DFT results

alpha-gallium mononitride, Fe-for-Ga substitution neighboring an Al-for-Ga substitution (Fe_Ga–Al_Ga), net spin 5 μB at charge 0 and 4 μB at charge -1 / r2SCAN + one-dimensional multiphonon theory with HSE06 coupling (remark: one charge would lose its carrier to a band; such values missed their lab check badly, and real capture can be far faster) / direct nonradiative multiphonon electron capture cross section at T = 300 K, initial charge state 0: 3.5e-20 cm²
diamond cubic elemental silicon, substitutional C neighboring substitutional Bi (C_Si–Bi_Si), net spin 0 μB at charge +1 and 1 μB at charge 0 / DD-r2SCAN + one-dimensional multiphonon theory with HSE06 coupling (remark: from an extrapolated curve; depends on where the coupling is taken; such values missed their lab check badly, and real capture can be far faster) / direct multiphonon hole capture cross-section at 300 K, charge state 0: 9.1e-18 cm²